Computed values

RS-DDH gives Na<sub>3</sub>Ca<sub>3</sub>AsSb<sub>2</sub> [P-62m, #189] a calculated direct band gap of 1.852 eV.